[SevenNet-l3i5 (machine-learned potential)] hafnium titanium oxide HfTiO4 in P2/c, (0 0 1) face, film thickness 10.1 Å: specific surface energy = 1.03 J/m²
[MACE-MPA-0 (machine-learned potential)] Li5NCl2 in R-3m, (11-20) face, film thickness 7.2 Å: specific surface energy = 0.50 J/m²
[PET-OMAD-S (machine-learned potential)] MgCu3 in R-3m, (11-20) surface, 8.1 Å film: specific surface energy = 1.11 J/m²
[PET-MAD-S 1.6 (machine-learned potential)] hafnium zirconium niobium nitride HfZrNbN3 in Imm2, (0 1 0) face, film thickness 4.5 Å: specific surface energy = 1.37 J/m²
[GGA-PBE] hafnium titanium nitride HfTiN in Cmmm, (1 0 0) face, film thickness 10.4 Å: specific surface energy = 2.22 J/m²
[Stillinger-Weber (force field)] Cd3S2Se in Imm2, (010) surface, 12.6 Å film: specific surface energy = 0.90 J/m²
[GGA-PBE] intermetallic TiAl in P-3m1, (10-10) face, film thickness 10.2 Å: specific surface energy = 1.49 J/m²
[GGA-PBE] wilkmanite (Ni3Se4) in C2/m, (001) surface, 5.3 Å film (remark: doubtful: it includes the strain energy of another functional's geometry): specific surface energy = 0.67 J/m²
[PET-MAD-S 1.6+D3(BJ) (machine-learned potential)] SnCs2I6 double perovskite, (1 1 1) face, film thickness 13.3 Å: specific surface energy = 0.14 J/m²
[GGA-PBE] calcium magnesium germanide CaMgGe in F-43m, (1 1 0) face, film thickness 9.6 Å: specific surface energy = 0.69 J/m²
[GGA-PBEsol] WSiC2 in P63mc, (11-20) face, film thickness 4.6 Å: specific surface energy = 2.24 J/m²
[PET-OMat-S (machine-learned potential)] W2MoSi6 in C222, (001) surface, 13.2 Å film: specific surface energy = 1.65 J/m²
[GGA-PBEsol] D019 AlTi3, (0001) face, film thickness 6.9 Å: specific surface energy = 2.22 J/m²
[WC] fcc Sn, (1 1 1) face, film thickness 5.6 Å (remark: doubtful: it includes the strain energy of another functional's geometry): specific surface energy = 0.32 J/m² [experiment: Sn (I41/amd): mean surface energy = 0.68 J/m² (at the melting point)]
[GGA-PBE] wurtzite AlP in P63mc, (10-10) surface, 13.4 Å film: specific surface energy = 0.79 J/m²
[GGA-PBE] TiS in P-6m2, (11-20) surface, 8.1 Å film (remark: doubtful: it includes the strain energy of another functional's geometry): specific surface energy = 1.70 J/m²
[RPBE] Nb2AsP in Imm2, (0 1 0) face, film thickness 6.8 Å (remark: doubtful: it includes the strain energy of another functional's geometry): specific surface energy = 2.15 J/m²
[SevenNet-l3i5 (machine-learned potential)] AlBAs2 in R3m, (11-20) face, film thickness 5.5 Å: specific surface energy = 0.39 J/m²
[GGA-PBEsol] aluminum scandium nitride AlSc4N5 in I4/m, (1 0 0) face, film thickness 6.9 Å: specific surface energy = 1.72 J/m²
[MACE-MPA-0+D3(BJ) (machine-learned potential)] Cd4SSeTe2 in Cm, (010) surface, 4.4 Å film: specific surface energy = 0.32 J/m²
[GGA-PBEsol] intermetallic TiMoAl4 in C2/m, (0 0 1) face, film thickness 6.0 Å: specific surface energy = 1.89 J/m²
[PET-MAD-S 1.6 (machine-learned potential)] WC-type NbN in P-6m2, (11-20) face, film thickness 8.9 Å: specific surface energy = 3.30 J/m²
[LDA] TiMo in Cmmm, (100) surface, 14.3 Å film: specific surface energy = 3.01 J/m²
[PET-OMat-S (machine-learned potential)] intermetallic ThNiIn in P-62m, (10-10) face, film thickness 18.8 Å: specific surface energy = 1.24 J/m²
[LDA] Pb2SSe in Pmn21, (1 0 0) face, film thickness 4.3 Å (remark: doubtful: it includes the strain energy of another functional's geometry): specific surface energy = 0.34 J/m²
[revPBE+D3(BJ)] SnSeS in Imma, (1 1 0) face, film thickness 5.3 Å (remark: doubtful: it includes the strain energy of another functional's geometry): specific surface energy = 0.59 J/m²
[RPBE] Ta3N5 in Cmcm, (010) surface, 10.2 Å film (remark: doubtful: it includes the strain energy of another functional's geometry): specific surface energy = 1.31 J/m²
[LDA (VWN)] Cr in Im-3m, (1 1 1) face, film thickness 4.9 Å (remark: doubtful: it includes the strain energy of another functional's geometry): specific surface energy = 3.99 J/m² [experiment: Cr (bcc, Im-3m): mean surface energy = 2.32 J/m² (best value, extrapolated to 0 K)]
[GGA-PBEsol] rutile GeO2, (1 0 0) face, film thickness 6.6 Å: specific surface energy = 1.05 J/m²
[GGA-PBEsol] TaAsO in P21/c, (010) surface, 11.3 Å film: specific surface energy = 1.00 J/m²
[GGA-PBE] RuNi in R-3m, (10-10) surface, 4.5 Å film: specific surface energy = 2.51 J/m²
[GGA-PBE] Nb2CO in P-6m2, (11-20) surface, 4.5 Å film: specific surface energy = 2.48 J/m²